DFT results

With r2SCAN meta-GGA, we obtain for Ga7Se10 [R32] a total magnetic moment per atom of 0.0 μB/atom. Calculations on YZr4N4 [I4/m] with r2SCAN meta-GGA yield a total magnetic moment per atom of 0.0 μB/atom. With HSEsol, we obtain for Mg2ZnO3 [Pnma] a total magnetic moment per atom of 0.0 μB/atom. With r2SCAN meta-GGA, we obtain for GaAl2N3 [I-4m2] a total magnetic moment per atom of 0.0 μB/atom. Calculations on SrGe2 [P-3m1] with r2SCAN meta-GGA yield a total magnetic moment per atom of 0.0 μB/atom. With r2SCAN meta-GGA, we obtain for TaW4 [I4/m] a total magnetic moment per atom of 0.0 μB/atom. With r2SCAN+rVV10, we obtain for In6As2Se5S [Cm] a total magnetic moment per atom of 0.0 μB/atom. With r2SCAN meta-GGA, we obtain for Ca3SnTe5 [I-4m2] a total magnetic moment per atom of 0.0 μB/atom. With r2SCAN meta-GGA, we obtain for Si3As2H6 [I-43m] a total magnetic moment per atom of 0.0 μB/atom. With r2SCAN+rVV10, we obtain for Li2Mg2Hg3Al2S9 [Cm] a total magnetic moment per atom of 0.0 μB/atom. With r2SCAN meta-GGA, we obtain for Y3Sc2Ge3 [P63/mcm] (remark: the magnetic order is undecided) a total magnetic moment per atom of 0.1 μB/atom. Calculations on LaTmP2S2 [Pnma] with r2SCAN+rVV10 (remark: 4f moments left out) yield a total magnetic moment per atom of 0.0 μB/atom. With r2SCAN+rVV10, we obtain for Ba2AgAsS [P63/mmc] a total magnetic moment per atom of 0.0 μB/atom. Calculations on MgNiGa [P4/nmm] with r2SCAN meta-GGA (remark: the magnetic order is undecided) yield a total magnetic moment per atom of 0.0 μB/atom. Calculations on KOsF6 [R-3] with r2SCAN+rVV10 yield a total magnetic moment per atom of 0.0 μB/atom. Calculations on Pb2Mn3O8 [C2/m] with r2SCAN+U yield a total magnetic moment per atom of 0.7 μB/atom. Calculations on CsTbBr4 [P-1] with r2SCAN+rVV10 (remark: 4f moments left out) yield a total magnetic moment per atom of 0.0 μB/atom. Calculations on K2BeSiS4 [C2] with r2SCAN meta-GGA yield a total magnetic moment per atom of 0.0 μB/atom. With r2SCAN+rVV10, we obtain for Rb2InGaTe4 [I-42m] a total magnetic moment per atom of 0.0 μB/atom. Calculations on Ni8O7 [P-3m1] with r2SCAN meta-GGA yield a total magnetic moment per atom of 0.0 μB/atom. Calculations on Sr3Nb4O12F2 [C2/c] with r2SCAN meta-GGA yield a total magnetic moment per atom of 0.0 μB/atom. Calculations on ZrTi5N6 [C2/m] with r2SCAN meta-GGA yield a total magnetic moment per atom of 0.0 μB/atom. With r2SCAN meta-GGA, we obtain for Be2AlCN [P63cm] a total magnetic moment per atom of 0.0 μB/atom. Calculations on Pb3LaRhTi3O12 [R3] with r2SCAN meta-GGA yield a total magnetic moment per atom of 0.0 μB/atom.